First-principles data

r2SCAN+rVV10 gives a parallel bilayer of WSi2N4 in AbBcBbA AbBcBbA stacking (biaxial strain ε = +4%, site order: bottom to top, uppercase = anion) (remark: not checked against measurements) an energy relative to AbBcBbA BcCaCcB stacking of 81.42 meV per unit cell and an interlayer spacing between the facing atomic planes of 3.571 Å.
LDA predicts that a bilayer of MoSiGeN4 (N-Ge-N-Mo-N-Si-N from the bottom) on WSi2N4 in AbBcBbA CaAbAaC stacking (sites lettered from the bottom, anions in capitals, strained to a common lattice) (remark: not checked against measurements) has an energy relative to AbBcBbA BcCaCcB stacking of 5.58 meV per unit cell, an interlayer spacing between the facing atomic planes of 2.954 Å, an electrostatic potential step (vacuum above minus below) of 465.5 mV, an interlayer shear mode of rigid layers of 14.1 cm-1 and an interlayer breathing mode of rigid layers of 24.6 cm-1.
LDA gives a bilayer of MoSiGeN4 (N-Si-N-Mo-N-Ge-N from the bottom) on MoSi2N4 in AbBcBbA CaAbAaC stacking (sites lettered from the bottom, anions in capitals, strained to a common lattice) (remark: not checked against measurements) an energy relative to AbBcBbA BcCaCcB stacking of 0.02 meV per unit cell, an interlayer spacing between the facing atomic planes of 2.994 Å, an electrostatic potential step (vacuum above minus below) of -718.1 mV, an interlayer shear mode of rigid layers of 16.5 cm-1 and an interlayer breathing mode of rigid layers of 26.8 cm-1.
LDA gives a bilayer of MoSiGeN4 (N-Ge-N-Mo-N-Si-N from the bottom) on MoSiGeN4 (N-Si-N-Mo-N-Ge-N from the bottom) in AbBcBbA AbBcBbA stacking (registry given bottom first, anions in caps) (remark: not checked against measurements) an energy relative to AbBcBbA BcCaCcB stacking of 46.39 meV per unit cell and an interlayer spacing between the facing atomic planes of 3.538 Å.